Computed values

Q: What does PBEsol give for triclinic O47RhZr24 (space group P1, No. 1)?
A: The crystallographic density Dx is 5.99 g/cm3 and the energy relative to the most stable decomposition products is 56 meV per atom.

Task: estimate the r²SCAN result for cubic FeMnSiTa (space group F-43m, No. 216).
Answer: crystallographic density Dx 10.92 g/cm3 and atomization energy per atom 5.44 eV per atom

Q: What does r²SCAN give for Sc3InO6 (space group Ia-3)?
A: The crystallographic density Dx is 4.70 g/cm3, the energy relative to the most stable decomposition products is 21 meV per atom and the atomization energy per atom is 6.49 eV per atom.

Q: What does r²SCAN give for CuZnAl2GeAs3S2 (space group C222)?
A: The crystallographic density Dx is 4.34 g/cm3 and the atomization energy per atom is 3.66 eV per atom.

Q: What does r²SCAN give for BaMg2N2 (space group P-3m1)?
A: The crystallographic density Dx is 4.52 g/cm3, the energy relative to the most stable decomposition products is 79 meV per atom and the atomization energy per atom is 3.75 eV per atom.

Task: estimate the r²SCAN result for monoclinic F8SbSc (space group C2/m, No. 12).
Answer: crystallographic density Dx 3.06 g/cm3, energy relative to the most stable decomposition products -11 meV per atom and atomization energy per atom 4.48 eV per atom

Q: What does r²SCAN+rVV10 give for rhombohedral B3GeNa (space group R-3m, No. 166)?
A: The crystallographic density Dx is 3.47 g/cm3, the energy relative to the most stable decomposition products is 27 meV per atom and the atomization energy per atom is 4.91 eV per atom.

In the lab, B2Be (phase not stated) shows a density of 2.42 g/cm³ (theoretical density).
Q: What does r²SCAN give for trigonal B2Be (space group P-3m1, No. 164)?
A: The crystallographic density Dx is 2.33 g/cm3, the atomization energy per atom is 5.31 eV per atom and the total DOS at the Fermi energy is 0.141 per eV per atom.

Q: What does r²SCAN+rVV10 give for monoclinic CaHNaO (space group Pm, No. 6)?
A: The crystallographic density Dx is 2.44 g/cm3, the energy relative to the most stable decomposition products is 24 meV per atom and the atomization energy per atom is 3.90 eV per atom.

Q: What does r²SCAN give for Mg19TiO20 (space group Cmmm)?
A: The crystallographic density Dx is 3.68 g/cm3, the energy relative to the most stable decomposition products is 33 meV per atom and the atomization energy per atom is 5.28 eV per atom.

Q: What does r²SCAN+rVV10 give for rhombohedral ordered Mg0.5Zn0.5O (space group R-3m, No. 166)?
A: The crystallographic density Dx is 5.36 g/cm3, the energy relative to the most stable decomposition products is 38 meV per atom and the atomization energy per atom is 4.61 eV per atom.

Q: What does r²SCAN give for Mn3As (space group Cmcm)?
A: The crystallographic density Dx is 6.51 g/cm3, the energy relative to the most stable decomposition products is -2 meV per atom, the atomization energy per atom is 3.41 eV per atom and the total DOS at the Fermi energy is 0.57 per eV per atom.